SCAN+rVV10 predicts that the hexagonal MgPbSSe(11$\bar{2}$0) surface [P$\bar{6}$m2] (4.0 Å thick film) (remark: doubtful: it includes the strain energy of another functional's geometry) has a γ$_{surf}$ of 0.29 J/m².

HSE06 predicts that orthorhombic Cs$_{4}$Ca$_{2}$Cl$_{4}$IBr$_{3}$ [Amm2] (remark: doubtful) has a directional harmonic mean hole mass ⟨1/m$_{h}$*⟩⁻¹ of 1.942 m₀.

RS-DDH gives Re substituting for S in 2H-GaS (1 in 16) a calculated widest DOS gap near the Fermi level E$_{F}$ of 1.462 eV, a calculated energy of the lowest unoccupied state relative to the highest occupied state of 1.462 eV, a net magnetic moment of the simulation cell (spin only) of 3 μ_B and a largest on-site spin moment of 2.342 μ_B. Experimentally, undoped GaS (P63/mmc) has a band gap of 2.5 eV.

r2SCAN gives the neutral V$_{Ti}$ defect (next to 1 Co, 5 Pt, 5 Si and 4 Ti) in monoclinic Ti$_{4}$CoPt$_{3}$Si$_{4}$ [Pm] (supercell of 24 atoms) an electronic DOS in a window of about ±0.4 eV centered on the Fermi energy of 0.627 states/eV per atom.

HSE06 gives the orthorhombic WPd$_{4}$Au(110) surface [Pmmm] (4.5 Å thick film) a calculated energy gap of 0.00 eV.

r2SCAN+rVV10 predicts that orthorhombic BaCaZnTe$_{3}$ [Cmcm] has a calculated widest DOS gap near the Fermi level E$_{F}$ of 1.707 eV and a calculated energy of the lowest unoccupied state relative to the highest occupied state of 1.707 eV.

HSE06 gives the rhombohedral Y$_{3}$Se$_{2}$(10$\bar{1}$1) surface [R$\bar{3}$c] (14.2 Å thick film) an electronic DOS in a window of about ±0.2 eV centered on the Fermi energy of 0.549 states/eV per atom.

r2SCAN gives orthorhombic TiTa$_{4}$NbC$_{6}$ [Pmm2] an electronic DOS in a window of about ±0.4 eV centered on the Fermi energy of 0.310 states/eV per atom.

PBEsol predicts that cubic HfTiMnRu [F$\bar{4}$3m] has a mean atomic volume of 14.6 A^3/atom.

PBEsol predicts that hexagonal Hf$_{6}$GaSb$_{2}$ [P$\bar{6}$2m] (remark: without LO-TO splitting) has a highest-frequency Γ mode without LO–TO splitting of 274 1/cm.

r2SCAN predicts that cubic Pd$_{7}$Ni [Fm$\bar{3}$m] has an electronic DOS in a window of about ±0.4 eV centered on the Fermi energy of 1.243 states/eV per atom, a spin polarization near the Fermi level of -48.76 % and a largest on-site spin moment of 1.088 μ_B.

r2SCAN+D3(BJ) gives the neutral V$_{I}$ defect (site 1 of 3) in monoclinic CsTaI$_{6}$ [C2/c] (supercell of 32 atoms) a net magnetic moment of the simulation cell (spin only) of 0.997 μ_B and a largest on-site spin moment of 0.658 μ_B.

LDA gives the cubic Ni$_{6}$In$_{2}$C(111) surface [Fm$\bar{3}$m] (17.3 Å thick film) (remark: doubtful: it includes the strain energy of another functional's geometry) a γ$_{surf}$ of 1.70 J/m².

r2SCAN gives SrAu2AlSn [P4/nmm] (remark: doubtful: the k-mesh, or the interpolation on it, may be too coarse) a cell length a of 4.585 angstrom.

PBEsol+D3(BJ) predicts that orthorhombic CdTe [Pnma] has a calculated lowest direct band-gap energy E$_{dir}$ of 0.934 eV. Experiment gives CdTe (zinc blende, F-43m) a band gap of 1.5 eV.

PBEsol predicts that the tetragonal WRh(110) surface [P4/mmm] (5.8 Å thick film) has an electronic DOS in a window of about ±0.2 eV centered on the Fermi energy of 1.082 states/eV per atom.

HSE06 gives the orthorhombic Ti$_{3}$C$_{2}$N(010) surface [Immm] (6.4 Å thick film) a calculated energy gap of 0.00 eV.

PBEsol gives the orthorhombic Ga$_{2}$BAs$_{2}$Sb(100) surface [Imm2] (5.8 Å thick film) a γ$_{surf}$ of 0.80 J/m².

LAK predicts that the neutral V$_{Se}$ defect (next to 1 Ta and 2 W) in monoclinic TaW$_{2}$S$_{4}$Se$_{2}$ [Cm] (supercell of 27 atoms) has an electronic DOS in a window of about ±0.4 eV centered on the Fermi energy of 0.374 states/eV per atom.

HSE06 predicts that the hexagonal Sc$_{6}$IrAs$_{2}$(10$\bar{1}$0) surface [P$\bar{6}$2m] (12.6 Å thick film) has a calculated energy gap of 0.00 eV.

TASK gives the Ir$_{Sn}$ defect in tetragonal Sr$_{2}$SnO$_{4}$ [P4$_{2}$/ncm] (site fraction 1/4) a net magnetic moment of the simulation cell (spin only) of 1 μ_B and a largest on-site spin moment of 0.695 μ_B.

PBEsol gives the (110) surface of Li2MgIn [Fm-3m] (11.7 Å film) a γ$_{surf}$ of 0.73 J/m².

SevenNet-0 (machine-learned potential) gives the tetragonal CaCu$_{2}$Zn$_{2}$(100) surface [I4/mmm] (6.2 Å thick film) a γ$_{surf}$ of 0.77 J/m².

HSE06 predicts that the tetragonal Mg$_{2}$Si(100) surface [P4/nmm] (10.3 Å thick film) has an electronic DOS in a window of about ±0.2 eV centered on the Fermi energy of 0.203 states/eV per atom.

PBEsol predicts that tetragonal Li$_{2}$InSbSe$_{4}$ [I$\bar{4}$m2] has a ΔH$_{f}$ of -0.71 eV/atom.

r2SCAN predicts that the trigonal LaMnSbO$_{6}$(11$\bar{2}$0) surface [P312] (7.7 Å thick film) has a VBM depth below vacuum of 6.36 eV.

r2SCAN predicts that trigonal PtCuAl$_{3}$ [P3m1] has an electronic DOS in a window of about ±0.2 eV centered on the Fermi energy of 0.187 states/eV per atom.

r2SCAN+rVV10 predicts that β-Ti$_{3}$Au [Pm$\bar{3}$n] has an electronic DOS in a window of about ±0.4 eV centered on the Fermi energy of 0.985 states/eV per atom.

SG4 predicts that the tetragonal YbAu$_{2}$(110) surface [I4/mmm] (12.9 Å thick film) has a vacuum work function of 3.38 eV.

PET-OMat-S (machine-learned potential) gives the neutral V$_{I}$ defect (site 2 of 2) in rhombohedral Na$_{2}$TlBiI$_{6}$ [R3] (pure-element reservoirs, 30-atom supercell) an energy of formation of 1.82 eV.

optPBE-vdW gives the neutral Cu$_{Sn}$ defect in tetragonal Sr$_{2}$Cu$_{4}$SnGe$_{3}$ [P$\bar{4}$m2] (supercell of 40 atoms) an electronic DOS in a window of about ±0.4 eV centered on the Fermi energy of 0.418 states/eV per atom.

EV93 gives the orthorhombic YAgSe$_{2}$(001) surface [P2$_{1}$2$_{1}$2$_{1}$] (20.4 Å thick film) a VBM depth below vacuum of 5.48 eV.